With a mean-field microkinetic model on optB88-vdW//rev-vdW-DF2 (worse than guessing on published processes), we obtain for an AB thermal ALD cycle for Co on Co(0001) with A = Co(Me-amd)2 and B = N2O (doses: 10 Pa for 2 s then 100 Pa for 10 s, with 5 s purges, Me-amd: N,N'-dimethylacetamidinate) (remark: this model missed its lab check; the model has no sink for the precursor's carbon, so any that stays limits growth; saturation is unsure, as dense layers rebuild the surface) a lower limit of the ALD temperature window (scanned from 50 to 400 °C) of 325 °C.